Computed values

Crystal	Space group	Case	Method	Remark	Result
Zr3Si3N8	Imm2	-	LDA	doubtful: it includes the strain energy of another functional's geometry	formation enthalpy -1.30 eV per atom
HfZr₄C₂N₃	R3̄m, rhombohedral	under uniaxial strain of +2.4% in the [0001] direction	PBE	-	cell length a 3.260 Å; c 41.08 Å; crystal density 8.027 g/cm³; average distance from each atom to its closest neighbor 2.303 Å; smallest first-neighbour distance of carbon 2.312 Å; distance from carbon to the furthest atom in its first coordination sphere 2.314 Å